DFT results

formula, symmetry, system, method, remark, result
4H-SiC, -, "C_{i}–P_{C} complex, 4H polytype, charge +1, on the C site with 4 Si at 1.89 Å", DFT-r2SCAN, -, "Q_C (Bader, single atom at r = 0.9 Å from the defect centre) -1.57 e; Q_Si (Bader, single atom at r = 1.9 Å from the defect centre) 2.70 e; q_Bader(Si) for one atom 2.2 Å from the defect center (lower of 2 distinct values at this distance) 2.66 e; Si QTAIM charge (single atom, 2.2 Å from the defect centre, higher-valued of 2 site types there) 2.75 e; Q_C (Bader, single atom at r = 2.2 Å from the defect centre) -1.91 e; Q_Si (Bader, single atom at r = 2.5 Å from the defect centre) 2.65 e"
"initially bare Ir(111), after adsorbing 5.2 H per nm²", -, 0.76 nm² cell, r2SCAN+rVV10, this method missed its lab check on level shifts, work function Φ 5.58 eV; Δφ vs. the unmodified surface -0.07 eV
H2 adsorbate on non-crystalline InGaZnO4 with an areal density of 6.9 OH groups per nm², -, "coverage 0.86 per nm², intact", r2SCAN+rVV10, "one small patch, and a learned potential made the glass; the surface is metastable, as it has a lower form", closest nonbonded contact between adsorbate H and surface O 2.48 angstrom; largest adsorption-induced change in H-H bond length 0.008 angstrom
the (50-52) twin boundary in WC-type TaN, -, -, DFT-r2SCAN, not checked against measurements, bulk cleavage energy on the grain boundary planes 6.26 J m-2
tetragonal PbPd2La2, "P4/mbm, tetragonal", r2SCAN structure, DFT-PBEsol, -, ⟨v_F⟩ 4.87 ×10⁵ m/s
C substitution for Si at the (103)[010] symmetric tilt GB in C11b-type WSi2, -, one solute atom per 1.00 nm², DFT-PBEsol, not checked against measurements, "ΔW_sep per solute atom (Rice-Wang), as-cleaved solute site, negative for embrittlement -0.70 eV"
"O-covered Mo(110) (0.50 ML, threefold sites, 2×1)", -, "reacted Ta(NMe2)5 (split into C8H24N4Ta (on Mo and O) and C2H6N (on Mo)), coverage 0.89 per nm²", r2SCAN on r2SCAN+rVV10 geometries, other products may be lower, Φ_(surface+adsorbate) 2.99 eV
otherwise clean pseudomorphic Si0.5Ge0.5(001)-2×1 on Si (−2.0% in-plane strain), -, "reaction H* + H* → H2(g) (recombinative desorption) at the two atoms of one dimer (Si-H and Ge-H), 2.36 nm² cell", HSE06-D3(BJ)//r2SCAN+rVV10, not checked against measurements; one random arrangement of the alloy; other bonds change too; the reference surface relaxed to a lower form; the surface rearranged as it relaxed, reaction energy with products at infinite separation 1.62 eV; reaction energy with products still adsorbed 1.51 eV; energy required to desorb the gaseous product 0.11 eV
the gas-phase dissociative ionization e⁻ + MoCl6 → MoCl5 + Cl⁺ + 2 e⁻, -, -, PBE0-D3(BJ)//ωB97X-D3(BJ), not checked against measurements, "E_th (thermochemical, 0 K) 14.28 eV"
diamond cubic Si, -, "H_{Si} center, charge +1, H relaxed off the site, like an interstitial beside a vacancy", DFT-PBEsol, "from a small supercell, whose images affect the defect strongly; rough, as an atom is too loosely held to be harmonic; sensitive to a small gap between the defect's levels", on-site force constant of H along the softest direction 1.0 eV/Å²; intermediate principal on-site spring constant k_mid of hydrogen 1.0 eV/Å²; on-site IFC of H (stiffest axis) 15.1 eV/Å²
cubic CeO2, "Fm-3m, cubic", "fluorite-type structure, in tension along [111], other stresses relaxed", DFT-PBEsol, the same calculation in r2SCAN missed its lab check, tensile σ_ideal (first true-stress peak) 11.9 GPa
"a-Si2N2O slab carrying 1.7 NH2, 3.4 OH and 3.4 NH per nm² of surface", -, "etch step (*NH)(*O)SiF2 + H2O(g) → (*NH)SiF2(OH) + *OH (H2O breaking the Si-O back bond; once the site has reacted with 1 HF), at the Si that starts bonded to F at 1.58, F at 1.60, O at 1.62 and N at 1.68 Å, whose 1.62 Å bond breaks, 1.18 nm² cell", r2SCAN+rVV10, "one patch of a glass that a learned potential made; one site of one small amorphous model; the surface is metastable, as it has a lower form", Si-O distance at the transition state (a bond that the reaction forms) 1.71 Å; O-H distance at the transition state (a bond that the reaction forms) 1.31 Å; scissile O–H bond length in the transition structure 1.15 angstrom; scissile Si–O bond length in the transition structure 2.01 angstrom; TS imaginary frequency (lower bound) 1063 cm^-1
Ag in place of one Ir atom 3.5 Å below the Si-terminated IrSi(011) surface, -, axes b < a < c, rev-vdW-DF2, this method missed its lab check on pure metals, E_f(Ag_Ir) with respect to solid Ag and Ir 1.29 eV
gas-phase reaction HfCl3Br → HfCl3 + Br, -, -, a collision-limit estimate on r2SCAN-D4//PBE0-D3(BJ), not checked against measurements, "log10 k_∞ (s⁻¹), upper bound, 200 °C -31.6; log10 k_∞ (s⁻¹), upper bound, 300 °C -23.2; log10 k_∞ (s⁻¹), upper bound, 400 °C -17.3"
"amorphous mixed oxide of indium, gallium and zinc in the atomic proportions 5:1:6", -, "O atom (bonded to 1 In and 3 Zn; to 1 In and 2 Zn without the defect; 3.10 Å from the defect) at an O vacancy (charge 0; the missing O was bonded to 2 In and 2 Zn; nearest metals Zn at 1.7 Å, In at 1.8 Å, In at 2.0 Å, Zn at 2.4 Å and Zn at 3.1 Å)", LAK on r2SCAN geometries, such values missed their lab check; a learned potential made the glass, ¹⁷O QCC (C_Q) 3.62 MHz
gas-phase dissociative electron attachment e⁻ + c-C4H2F4 → C4HF4⁻ (SMILES FC1(F)[C]=CC1(F)F) + H, -, "parent molecule: 3,3,4,4-tetrafluorocyclobutene", ωB97M-V//ωB97X-D3(BJ), not checked against measurements, "E_th (thermochemical, 0 K) 2.26 eV"
one Mn atom on defect-free freestanding single-layer GaS, -, -, r2SCAN+rVV10, not checked against measurements; a trap on the path costs more to leave; assumes that the spin changes freely, penetration barrier through the sheet from the landing site 0.62 eV
neutral F loss channel in DEA to gaseous GeF4(OH2) leaving GeF3(OH2)⁻ as a loosely bound complex, -, -, B2GP-PLYP-D3(BJ)//ωB97X-D3(BJ), not checked against measurements, "E_th (thermochemical, 0 K) 1.26 eV"
dissociation of adsorbed CH3NH2 into CH2NH2* and H* on Si-terminated C54 TiSi2(111), -, -, r2SCAN+rVV10//rev-vdW-DF2, not checked against measurements, reaction energy at infinite separation of the adsorbed species 0.23 eV
amorphous Si3N4 with 4.3×10¹⁴ cm⁻² NH2 and 4.3×10¹⁴ cm⁻² NH, -, "tetrakis(dimethylamido)hafnium adsorbed on a full inhibitor layer of pivalic acid (bound by tBuCOOH + NH2* → C5H9O2* + NH3; 3.4 per nm²), less one molecule per cell,, 1.16 nm² cell, gas at 10 Pa", transition-state theory on optB88-vdW//r2SCAN+rVV10, not checked against measurements; one patch of a glass that a learned potential made; the slab has a lower form; with estimated vibrations, "log10 of the equilibrium site occupancy (fraction of sites) by the intact molecule at 250 °C, neglecting reactions -5.7"
electron-induced loss of a singly charged fluorine cation from gas-phase TaF2(NH2) leaving neutral TaF(NH2) and 2 free electrons, -, -, PBE0-D3(BJ)//ωB97X-D3(BJ), not checked against measurements; a ground state's spin is unsure, "E_th (thermochemical, 0 K) 23.86 eV"
methyl-functionalized amorphous SiO2 (model of SiOCH) with 2.8 Si-CH3/nm² and 1.4 OH/nm², -, "reaction C4H10O3P* + H2 → BuPO3H2 + H* at a full inhibitor layer of butylphosphonic acid (bound by BuPO3H2 + OH* → PC4H10O3* + H2O; 0.7 per nm²), 1.45 nm² cell", ωB97M-V//r2SCAN+rVV10, r2SCAN+rVV10 missed its lab check on layers' densities and losses; one patch of a glass that a learned potential made; the slab may have a lower form, "activation energy E_a referenced to the adsorbed state 1.92 eV; E_TS relative to the separated reactants 1.81 eV; reaction energy before product desorption, relative to the separated reactants 1.04 eV; reaction energy between isolated reactants and isolated products 1.73 eV; energy of desorption of the volatile product 0.69 eV"
"freestanding ZrO2 membrane with (100) faces and 6 cation layers, derived from the antipolar orthorhombic Pbca polymorph", -, "indexed on a 10.1 × 5.3 × 5.1 Å cell, with 1 HF taken up on each face per 27 Å² cell", LDA on r2SCAN+rVV10 geometries, not checked against measurements, "E_surf (mean of both faces, relative to the crystal and free HF at 0 K) 0.5 J m-2; energy with respect to the bulk monoclinic (P21/c) phase and isolated HF at 0 K 154.7 meV per cation; parent-crystal ΔE vs. bulk monoclinic (P21/c) 26.4 meV per cation; adsorption energy per HF relative to the bare film (negative if favorable) -2.486 eV"
interstitial F near the interface of amorphous HfO2 on amorphous InGa3Zn2O8, -, "0.1 Å into the amorphous HfO2 from interface 1, bonded to 1 Hf + 1 Zn at charge +1, bonded to 2 Hf + 1 Zn at charge -1", TASK, one site in one model; one charge is only metastable; the glass itself may hold the carrier; the same calculation in HSE06 missed its lab check, "E_t − E_v (+1/0), a-InGa3Zn2O8 -0.22 eV; E_t − E_v (0/-1), a-InGa3Zn2O8 0.39 eV"
W, Im-3m, Pb on W's site, PBEsol + defect scattering theory, spin-orbit coupling would change it, dρ_0/dc (c → 0) 8.86 μΩ cm per at.%
La-substituted wurtzite Al0.75Sc0.25N (16.7% cation-site substitution), -, "(0001) film at +3% biaxial strain, one quasi-random Al28Sc12La8N48 cell, lowest unconstrained path found for polarization reversal in 48 formula units", HSE06 on r2SCAN+rVV10 geometries, -, calculated bandgap energy (at the transition state) 3.3 eV
single Cu adatom at a close-packed step on Cu(100) with Sn in every other edge site, -, -, transition-state theory on PBEsol with r2SCAN+rVV10's prefactor, "the same calculation in r2SCAN+rVV10 missed its lab check on barriers; the adatom is metastable, as it's lower once it enters or rearranges the surface; the added element's arrangement is assumed", terrace site-to-site jump frequency per path at 25 °C 79 s⁻¹; terrace site-to-site jump frequency per path at 100 °C 11000 s⁻¹; terrace site-to-site jump frequency per path at 250 °C 3e+06 s⁻¹; terrace site-to-site jump frequency per path at 400 °C 6.8e+07 s⁻¹
a parallel bilayer of SnS2 on GaS in AbbA CaB stacking, -, "sites lettered from the bottom, anions in capitals, strained to a common lattice", rev-vdW-DF2, not checked against measurements; sensitive to the choice of valence shells, relative energy (AbbA BcA stacking taken as zero) 2.99 meV per unit cell; interlayer separation measured between the facing planes of atoms 3.054 angstrom
clean InAs(001) with the β2(2×4) reconstruction, -, "reaction AsH3(g) → AsH2* + H* (dissociative adsorption) at the two atoms of one dimer (bare As and bare As), the dimer is a top one, 2.96 nm² cell", r2SCAN+rVV10, -, length of the newly formed As-As bond in the product 2.44 angstrom; H-As bond length of the newly formed bond in the product 1.51 angstrom
CNH adsorbed on CoSi2(110) exposing both Co and Si atoms, -, -, rev-vdW-DF2, this method missed its lab check, formation energy w.r.t. CH4(g) + NH3(g) + H2(g) 2.00 eV
monoclinic HfO2, P21/c, "Sn on Hf's site next to a vacancy of O, on the O site with 3 Hf neighbours at a mean 2.08 Å, net spin 1 μB at charge +1 and 0 μB at charge 0", DD-r2SCAN + one-dimensional multiphonon theory with HSE06 coupling, "one charge is never the lowest (negative U); other routes probably dominate; such values missed their lab check badly, and real capture can be far faster", "direct non-radiative multiphonon capture cross-section for electrons at 300 K, defect initially in charge state +1 1.2e-21 cm²"
parallel bilayer of MgCl2 on H-MoTe2 in AbA CaB stacking, -, "sites lettered from the bottom, anions in capitals, strained to a common lattice", rev-vdW-DF2 with spin-orbit coupling, not checked against measurements, calculated bandgap energy 0.9 eV